First-principles data

Compound  Space group  Functional  Result  experimental value
monoclinic ordered Cs₁.₅Rb₀.₅CdSn  #6  r2SCAN shifted to the HSE06 gap  RI at 589 nm (vibration direction 32° from a) 2.83; refractive index n along [010] at λ = 589 nm 3.81; principal index of refraction at λ = 589 nm with vibration direction 49° from c 4.34  -
triclinic C₂₂H₂₅NO₅S  #1  r2SCAN+rVV10 shifted to the HSE06 gap  n(589 nm) at 17° from the b axis 1.66; RI at 589 nm (vibration direction 36° from a) 1.74; principal index of refraction at λ = 589 nm with vibration direction 25° from c 1.83  -
rhombohedral PuSrLi₂O₆  #148  r2SCAN shifted to the HSE06 gap  index of refraction at 589 nm for light polarized perpendicular to the c-axis 2.27; real part of the refractive index for E ∥ c at 589 nm 2.11  -
GdAu2O4  C2/c  r2SCAN shifted to the HSE06 gap  real part of the refractive index for E ∥ c at 589 nm 2.67; refractive index n at 589 nm for polarisation normal to (100) 3.29; refractive index n along [010] at λ = 589 nm 2.90  -
monoclinic SnPbRb₂Cl₆  #14  r2SCAN+rVV10 shifted to the HSE06 gap  a-axis refractive index at 589 nm 2.05; refractive index n along [010] at λ = 589 nm 2.08; refractive index at 589 nm normal to the ab plane 2.08  -
orthorhombic HfInAgS₄  #74  r2SCAN shifted to the HSE06 gap  a-axis refractive index at 589 nm 3.15; refractive index n along [010] at λ = 589 nm 3.17; real part of the refractive index for E ∥ c at 589 nm 3.04  -
PbSiO3  P2/c  r2SCAN shifted to the HSE06 gap  RI at 589 nm (vibration direction 43° from a) 1.94; refractive index n along [010] at λ = 589 nm 1.95; principal index of refraction at λ = 589 nm with vibration direction 13° from c 1.96  refractive index 1.961 (monoclinic, at 589 nm, middle principal value)
rhombohedral RhCr₃S₆  #148  r2SCAN shifted to the HSE06 gap  index of refraction at 589 nm for light polarized perpendicular to the c-axis 3.62; real part of the refractive index for E ∥ c at 589 nm 3.63  -
tetragonal Al₂Ba₂NaH₁₁  #139  r2SCAN shifted to the HSE06 gap  index of refraction at 589 nm for light polarized perpendicular to the c-axis 1.93; real part of the refractive index for E ∥ c at 589 nm 1.88  -
monoclinic VNb₃Mn₂O₁₂  #7  r2SCAN+U shifted to the HSE06 gap  refractive index n at 589 nm for polarisation normal to (100) 2.52; refractive index n along [010] at λ = 589 nm 2.60; real part of the refractive index for E ∥ c at 589 nm 2.73  -
monoclinic BiLaNa₂O₄  #10  r2SCAN shifted to the HSE06 gap+SOC  refractive index n at 589 nm for polarisation normal to (100) 2.13; refractive index n along [010] at λ = 589 nm 2.32; real part of the refractive index for E ∥ c at 589 nm 2.33  -
Cs2H2Te  C2/c  r2SCAN+rVV10 shifted to the HSE06 gap  principal index of refraction at λ = 589 nm with vibration direction 21° from c 2.02; refractive index n along [010] at λ = 589 nm 2.05; RI at 589 nm (vibration direction 41° from a) 2.05  -
C8H8Cl2CoN4S2  C2/c  r2SCAN+rVV10 shifted to the HSE06 gap  refractive index n along [010] at λ = 589 nm 1.80; RI at 589 nm (vibration direction 47° from a) 1.86; principal index of refraction at λ = 589 nm with vibration direction 22° from c 2.13  -
rhombohedral Ba₂NiB₂O₆  #166  r2SCAN+U shifted to the HSE06 gap  index of refraction at 589 nm for light polarized perpendicular to the c-axis 1.88; real part of the refractive index for E ∥ c at 589 nm 1.78  -
triclinic C₉H₁₅N₃O₆S  #2  r2SCAN+rVV10 shifted to the HSE06 gap  n(589 nm) at 51° from the b axis 1.59; n(589 nm) at 41° from the b axis 1.91; principal index of refraction at λ = 589 nm with vibration direction 37° from c 1.97  -
rhombohedral MoBaF₆  #148  r2SCAN+U shifted to the HSE06 gap  index of refraction at 589 nm for light polarized perpendicular to the c-axis 1.55; real part of the refractive index for E ∥ c at 589 nm 1.58  -
C7H7Cl2NO2S  P-1  r2SCAN+rVV10 shifted to the HSE06 gap  RI at 589 nm (vibration direction 49° from a) 1.57; principal index of refraction at λ = 589 nm with vibration direction 18° from c 1.87; n(589 nm) at 41° from the b axis 2.00  -
Li3BO3  P21/c  r2SCAN shifted to the HSE06 gap  RI at 589 nm (vibration direction 7° from a) 1.55; refractive index n along [010] at λ = 589 nm 1.59; refractive index at 589 nm nearly normal to the ab plane 1.61  -
RbKCuF6  P312  r2SCAN shifted to the HSE06 gap  index of refraction at 589 nm for light polarized perpendicular to the c-axis 1.75; real part of the refractive index for E ∥ c at 589 nm 1.94  -
KVHSe2O7  P21/m  r2SCAN+U shifted to the HSE06 gap  principal index of refraction at λ = 589 nm with vibration direction 33° from c 1.75; refractive index n along [010] at λ = 589 nm 1.88; RI at 589 nm (vibration direction 40° from a) 1.92  -
RbMgUCl6  P-31c  r2SCAN+U shifted to the HSE06 gap  index of refraction at 589 nm for light polarized perpendicular to the c-axis 1.70; real part of the refractive index for E ∥ c at 589 nm 1.66  -
orthorhombic VScLiO₄  #74  r2SCAN+U shifted to the HSE06 gap  a-axis refractive index at 589 nm 2.08; refractive index n along [010] at λ = 589 nm 2.01; real part of the refractive index for E ∥ c at 589 nm 2.19  -
Li4PtTiO6  C2  r2SCAN shifted to the HSE06 gap  refractive index at 589 nm normal to the ab plane 2.13; refractive index n along [010] at λ = 589 nm 2.29; a-axis refractive index at 589 nm 2.30  -
GeS  I4/m  r2SCAN+rVV10 shifted to the HSE06 gap  index of refraction at 589 nm for light polarized perpendicular to the c-axis 3.36; real part of the refractive index for E ∥ c at 589 nm 3.01  GeS (Pnma): refractive index 3.5 (single crystal, 298 K, zero-frequency limit, electronic part only), refractive index 3.48 (at 589 nm)